Calculated properties

Task: estimate the harmonic transition-state theory on RPBE//rev-vdW-DF2 result for ligand loss from Cu(acac)(P(CH$_{3}$)$_{3}$)* to give Cu(acac)* and P(CH$_{3}$)$_{3}$* on Cu(111) (acac: acetylacetonate).
Answer: log₁₀(k_−1/s⁻¹), reverse step, per site with θ = 1 for each reacting adsorbate, T = 300 °C 3.6 and log10 of the reaction probability per gas-surface collision at 300 °C -14.2

Task: estimate the r²SCAN result for an O atom (bonded to 2 In and 1 Ga; to 2 In, 1 Ga and 1 Zn without the defect; 2.91 Å from the defect) at an O vacancy holding one H (charge -1; as H on metal; the missing O was bonded to 1 Ga and 2 Zn; nearest metals Ga at 1.8 Å, Zn at 2.1 Å, Zn at 2.6 Å, In at 2.9 Å and Ga at 3.1 Å) in low-density amorphous structure of InGaZnO$_{4}$ at 5.53 grams per cubic centimetre (remark: such values missed their lab check; a learned potential made the glass; the structure isn't a minimum in HSE06; it may ionize in a larger cell; metals trap two of the electrons, and in HSE06 such forms are almost never as stable as charge +1; includes a lasting rearrangement of the glass).
Answer: ¹⁷O quadrupole coupling C_Q (eQV_zz/h) 5.22 MHz and asymmetry parameter of the nuclear quadrupole interaction 0.65

Task: estimate the r²SCAN+rVV10 result for the band of the O-H stretch of hydrogen-bonded OH bonded to Si (the higher in wavenumber of 2 such; one mode per cell) at the reacting site after the step O-SiH2I* + H2O → O-SiH2(OH)* + HI (earlier: SiH2I2 binds at O-H and loses I as HI) on OH-terminated α-cristobalite SiO$_{2}$(101) with 4.9 single Si-OH groups per nm² (1.6 nm² cell) (remark: such values missed their lab check in r2SCAN+rVV10; the product may have lower forms; rough for a hydrogen-bonded group).
Answer: anharmonic wavenumber estimated from a Morse potential 3402 cm⁻¹

Task: estimate the LC-ωPBE result for a near-interface Ge dangling bond with three O back-bonds at GeO$_{2}$/Ge(001) (3.7 Å into the amorphous GeO2 from interface 2, total charge 0, reaction: Ge• + NH3 → Ge-NH2 + H) (remark: one path at one site in one model; the bonds that change differ from those named; an end point may not be fully relaxed; the end is hardly a minimum; the products have a lower arrangement; not checked against measurements).
Answer: activation energy for the reverse reaction, E$_{a}$,r 0.04 eV

Task: estimate the scalar-relativistic Hartree-Fock result for an isolated neutral P–Cl atom pair (lowest electronic state found, relative to the separate atoms) (remark: not checked against measurements).
Answer: potential energy of interaction with the atoms 0.45 Å apart 876.7 eV, potential energy of interaction with the atoms 0.5 Å apart 650.5 eV, potential energy of interaction with the atoms 0.6 Å apart 384.8 eV, potential energy of interaction with the atoms 0.7 Å apart 246.4 eV, potential energy of interaction with the atoms 0.8 Å apart 166.8 eV and potential energy of interaction with the atoms 0.9 Å apart 114.0 eV

Task: estimate the HSE06-D3(BJ)//r²SCAN+rVV10 result for the reaction N-Ta(NtBu)(NEt2)2* + NH3 → N-Ta(NtBu)(NH2)(NEt2)* + HNEt2 (co-reactant's ligand exchange; following N-H* + Ta(NtBu)(NEt2)3 → N-Ta(NtBu)(NEt2)2* + HNEt2; the grafted Ta is bonded to one NH of the surface) on β-Si3N4(0001) with 6.0 NH2 and 6.0 NH per nm² (1.50 nm² cell) (remark: r2SCAN+rVV10 missed its lab check on barriers).
Answer: ΔE‡ (from the adsorbed state) 1.07 eV, transition state energy with respect to the isolated reactants 0.55 eV, reverse barrier height with respect to the products in their adsorbed state 0.36 eV and overall activation energy, largest rise from any state to a later one, with desorption included 1.07 eV

Task: estimate the LDA result for rutile-phase TiO$_{2}$ with 1 beryllium substituted for titanium and 1 interstitial beryllium for every 8 formula units (lowest arrangement found, stress-free, space group P1, the ideal rutile cell's axes a ≤ b, single domain at 0 K and fixed strain) (remark: the same calculation in r2SCAN+rVV10 missed its lab check; the rutile cell is partly reconstructed; a very soft mode makes the permittivity uncertain along one axis; the cell is polar, so this may be a frozen ferroelectric's response; undoped rutile TiO2 comes out much too soft).
Answer: smallest principal static dielectric constant ε$_{s}$,min 61.2, median eigenvalue of the static permittivity tensor ε$_{s}$ 74.8 and largest principal static dielectric constant 351

Q: What does PBEsol give for the band of the Hf-O stretch of OH bonded to Hf (mixed with the motion of the slab's own bonds; one mode per cell) at the reacting site before the step O-H* + ZnEt2 → O-ZnEt* + C2H6 on hydroxylated ($\bar{1}$11) surface of monoclinic HfO$_{2}$ with 2.3 terminal OH/nm² and 2.3 bridging OH/nm² (1.3 nm² cell)?
A: The avg. bond length (stretching bonds) is 2.049 angstrom.

Q: What does rev-vdW-DF2 give for the decomposition step of surface-bound cyclic C(CCH$_{3}$)CCHCHCH to cyclic C(CCH$_{3}$)CCCHCH plus adsorbed H on Ni/Si-terminated NiSi(111) (remark: not checked against measurements)?
A: The reaction energy with each species adsorbed separately is -0.55 eV.

Q: What does transition-state theory on HSE06-D3(BJ)//r²SCAN+rVV10 give for H2 adsorbed on hydroxylated monoclinic ZrO2(-111), with 4.5 bridging OH per nm², carrying the product of MoCl5 → MoCl4* + Cl* (1.33 nm² cell) (remark: not checked against measurements; the precursor's own reaction is doubtful; the reference surface relaxed to a lower form)?
A: The log10 of the first-order rate constant for molecular desorption in s⁻¹ at 150 °C is 12.7, the log10 of the first-order rate constant for molecular desorption in s⁻¹ at 250 °C is 12.8, the log10 of the first-order rate constant for molecular desorption in s⁻¹ at 350 °C is 12.9 and the log10 of the first-order rate constant for molecular desorption in s⁻¹ at 450 °C is 13.0.

Task: estimate the scalar-relativistic CCSD(T) result for an isolated neutral Mg–Ir atom pair (lowest electronic state found, spin-unrestricted) (remark: unlike r2SCAN's).
Answer: N$_{α}$ − N$_{β}$ at R = 2 Å 3

Q: What does ωB97X-D3(BJ) give for gaseous GaMe(NEt2)⁻ (singlet, anion of: (diethylamido)(methyl)gallium)?
A: The Ga(center)–C(ligand) distance is 2.096 angstrom, the interatomic distance d(Ga-N) is 1.955 angstrom and the C–Ga–N angle is 98 deg.

Q: What does PBEsol on rescaled r²SCAN geometries give for F bound to the Ti vacancy in TiSi$_{2}$ in Cmcm (F next to 1 Si, host Si displaced off the lattice sites) (remark: not checked against measurements)?
A: The binding energy of interstitial fluorine to the vacancy excluding ZPE (positive for attraction) is 1.99 eV and the trapping energy of interstitial fluorine at the vacancy (positive if trapping is favourable, including r2SCAN zero-point energy) is 2.00 eV.

Task: estimate the r²SCAN on HSE06 geometries result for the As–vacancy pair in diamond (C) (charge +1, spin 1, about D3d symmetry, nucleus: As with 6 C at 2.02 Å, part of the defect, 2.02 Å from the atom with the most spin) (remark: the isotropic part lacks core polarization; in a test radical the isotropic part was over 25% off the all-electron value).
Answer: isotropic part of the ⁷⁵As hyperfine interaction -180 MHz and axial hyperfine interaction parameter b for ⁷⁵As (where A∥ = a + 2b) 3.06 MHz

Task: estimate the CCSD(T)//ωB97X-D3(BJ) result for the dissociation of LaFCl$_{2}$ into LaCl$_{2}$ and F in the gas phase (remark: not checked against measurements).
Answer: ΔE$_{diss}$(0 K) 6.81 eV

Q: What does a collision-limit estimate on ωB97M(2)//PBE0-D3(BJ) give for the gas-phase reaction Ir(allyl)(CO)3 → Ir(allyl)(CO)2 + CO (remark: not checked against measurements)?
A: The log10 of an upper bound on the high-pressure rate constant in s⁻¹ at 200 °C is 9.5, the log10 of an upper bound on the high-pressure rate constant in s⁻¹ at 300 °C is 11.0 and the log10 of an upper bound on the high-pressure rate constant in s⁻¹ at 400 °C is 12.0.

Task: estimate the HSE06 result for a Cu substitutional on In in cubic In$_{2}$O$_{3}$ (charge +1, spin 3/2, on the In site with 6 O at a mean 2.18 Å, about C1 symmetry, nucleus: O with 1 Cu at 2.01 Å and 3 In at 2.17 to 2.23 Å, 2.01 Å from the atom with the most spin, mean of 2 alike) (remark: the ground state is unsure).
Answer: site-projected net spin of p character (PAW sphere) 0.157 electrons

Q: What does r²SCAN+rVV10 give for the reaction Cl* + H* → HCl(g) (recombinative desorption) at two neighbouring rebonded atoms at a step's foot (Ge-Cl and Ge-H) on otherwise H-covered Si(001)-2×1 with rebonded SB steps (4.73 nm² cell)?
A: The ΔZPE of reaction (to separated products) is -0.06 eV.

Task: estimate the ωB97M-V//ωB97X-D3(BJ) result for gaseous SnCl3(OSiH3) (name: trichloro(siloxo)tin) (remark: the ion is at best metastable).
Answer: ΔE$_{relax}$ (cation, neutral geometry → cation geometry) -0.74 eV

Task: estimate the rev-vdW-DF2 result for the reaction Al(Me-amd)(CH3)2* → Al(Me-amd)(CH3)* + CH3* on Al-terminated RuAl(100) (Me-amd: N,N'-dimethylacetamidinate) (remark: this method missed its lab check).
Answer: forward activation barrier from the adsorbed reactant 0.95 eV and E$_{a}$,app (from the gas-phase reactant) -0.92 eV

Q: What does rev-vdW-DF2 give for the reaction Ru(Me-amd)2(CO)2* → Ru(Me-amd)(CO)2* + Me-amd* on Ru(0001) (Me-amd: N,N'-dimethylacetamidinate) (remark: DFT didn't follow the whole path)?
A: The ruthenium-nitrogen distance in the activated complex (bond being broken) is 2.13 angstrom, the magnitude of the TS imaginary frequency with the slab atoms held fixed is 93 cm⁻¹, the q$_{ads}$(TS), net Bader charge is -0.95 e and the zero-point energy contribution to the forward activation barrier is -0.05 eV.

Task: estimate the scalar-relativistic PBE0 result for an isolated pair of neutral Sn and Ir atoms (lowest electronic state found, head-on collision, by centre-of-mass energy) (remark: not checked against measurements).
Answer: closest-approach distance at 1000 eV 0.752 angstrom and closest-approach distance at 3000 eV 0.554 angstrom

Q: What does PBEsol on HSE06 geometries give for B on C's site in 3C-SiC in F-43m (3C polytype, charge +1, spin 1, about C3v symmetry, nucleus: C with 4 Si at 1.88 to 1.90 Å, 3.09 Å from the atom with the most spin, mean of 6 alike) (remark: the ground state is unsure)?
A: The isotropic ¹³C hyperfine coupling constant is 4.07 MHz, the anisotropic ¹³C HFC A$_{aniso}$ (A∥ = A$_{iso}$ + 2A_aniso) is 3.26 MHz and the Voronoi spin population of the atom is 0.072 electrons.

Task: estimate the scalar-relativistic MP2 result for an isolated pair of neutral C and Pd atoms (lowest electronic state found, relative to the separate atoms) (remark: not checked against measurements).
Answer: potential energy of interaction with the atoms 0.15 Å apart 9087.4 eV, potential energy of interaction with the atoms 0.2 Å apart 5362.4 eV, potential energy of interaction with the atoms 0.25 Å apart 3379.0 eV, potential energy of interaction with the atoms 0.3 Å apart 2210.3 eV, potential energy of interaction with the atoms 0.35 Å apart 1501.1 eV and potential energy of interaction with the atoms 0.4 Å apart 1057.8 eV

Task: estimate the HISS result for Cr on Ga's site in β-Ga2O3 in C2/m (on the Ga site with 6 O neighbours at a mean 2.00 Å, net spin 2 μB at charge +1 and 3 μB at charge 0).
Answer: offset ΔQ of the potential energy curve minima for charge states +1 and 0 1.51 amu^½ Å and maximum atomic displacement between charge states +1 and 0 0.12 angstrom

Task: estimate the ωB97M-V//ωB97X-D3(BJ) result for electron-impact ion-pair formation from gas-phase CF$_{3}$OCH$_{3}$ yielding CF$_{3}$⁻ and rearranged OCH$_{3}$⁺ (parent molecule: methyl trifluoromethyl ether) (remark: not checked against measurements).
Answer: reaction threshold energy from thermochemistry at 0 K 9.80 eV

Task: estimate the r²SCAN result for an O atom (bonded to 1 Ga and 3 Zn; 2.66 Å from the defect) at interstitial H (charge -1; as H on metal; nearest metals Zn at 1.8 Å, In at 1.9 Å, Zn at 2.5 Å, In at 2.7 Å and Ga at 3.3 Å) in amorphous In-Ga-Zn oxide (In:Ga:Zn = 3:1:2) (remark: not checked against measurements; a learned potential made the glass; usually not the lowest form at this charge; includes a lasting rearrangement of the glass; without the cell's charged background, about 0.2 eV higher per unit of positive charge; with the core hole its sign may differ).
Answer: O 1s XPS binding energy shift (initial-state approximation) referenced to the mean of all O sites in the defect-free film -0.50 eV and initial-state O 1s core-level binding energy shift relative to the same atom in the defect-free structure 0.18 eV

Q: What does r²SCAN give for an O atom (bonded to 3 In and 1 Zn; 2.92 Å from the defect) at an O vacancy holding one H (charge +1; as H on metal; the missing O was bonded to 2 In and 1 Zn; nearest metals In at 1.8 Å, Zn at 1.9 Å, In at 2.1 Å, In at 3.3 Å and Zn at 3.4 Å) in amorphous In-Ga-Zn oxide (In:Ga:Zn = 3:1:1) (remark: such values missed their lab check; a learned potential made the glass; includes a lasting rearrangement of the glass)?
A: The ¹⁷O quadrupole coupling C_Q (eQV_zz/h) is -2.23 MHz and the asymmetry parameter of the nuclear quadrupole interaction is 0.41.

Q: What does B3LYP-D4/C-PCM give for the transition state in the aqueous oxidation of the Ge-Si bond of GeH2(SiH3)-SiH3 (a cluster model of SiGe) by H2O2 with H3O⁺ (3 further explicit waters, etchant at 1 mol/L, its parts already together, one-step oxidation; at this point: Ge-O forms, Si-O forms, Ge-Si breaks, O-O breaks and 2 H transfers)?
A: The r(Ge–Si_leaving) is 2.539 angstrom, the absolute value of the imaginary frequency is 610 cm⁻¹, the d(Ge–O) of the forming bond is 2.646 angstrom and the ∠(incoming group···central atom–leaving group) is 45 deg.

Q: What does r²SCAN give for S on the Cu sublattice at the Σ5 (310)[001] symmetric tilt GB of θ-phase CuAl$_{2}$ (substituting for Cu 2.6 Å from the boundary plane, one solute atom per 0.91 nm²) (remark: not checked against measurements; the solute relaxes over 1 Å off that site)?
A: The segregation energy from substitutional solution in the CuAl$_{2}$ bulk (negative when the solute is bound) is -0.09 eV.

Q: What does r²SCAN-D4//ωB97X-D3(BJ) give for the ReCl$_{4}$···HCl product complex formed by gas-phase abstraction from ReCl$_{5}$ by atomic hydrogen (quartet) (remark: not checked against measurements; strong spin-orbit coupling is left out)?
A: The enthalpy relative to the separated reactants at 298 K is -181.6 kJ/mol.

Q: What does r²SCAN give for 1/6[11$\bar{2}$](111) slip in GaSb in F$\bar{4}$3m (in the glide set) (remark: not checked against measurements)?
A: The unstable stacking fault energy γ$_{usf}$ with relaxation only normal to the slip plane is 1115 mJ/m², the fractional slip displacement at the energy maximum, relaxed only along the plane normal is 0.5, the ideal shear strength (atoms relaxed only normal to the slip plane) is 14.99 GPa and the GSFE at full slip (normal relaxation only) is 52.6 mJ/m².